Simulation summary

We ran DFT-r2SCAN on a substitutional Se impurity at the Sc site in thortveitite (Sc2Si2O7) [C2/m] (1 out of 8) (remark: doubtful) and found that its calculated largest E_g near the Fermi energy is 1.236 eV. When a substitutional Sb impurity at the Ge site in Ge1 H2 K3 N1 O3 [P-1] (1 out of 4) is calculated with DD-RSH-CAM (remark: doubtful), the calculated largest E_g near the Fermi energy is 3.914 eV. When 1T-HfS2 [P-3m1] is calculated with DSH, the calculated largest E_g near the Fermi energy is 2.143 eV and the calculated energy gap between occupied and unoccupied states is 2.143 eV. In experiments on it, the band gap is 1.96 eV (indirect). We ran DD-r²SCANH on a neutral Se-site vacancy in ordered KNaS0.5Se0.5 [P4mm] (48-atom supercell) (remark: doubtful) and found that its calculated largest E_g near the Fermi energy is 2.372 eV.